Computed values

DFT-PBE run on CdFe2Sb2P6O24 (R-3) finished: magnetic moment per atom = 0.29 μB/atom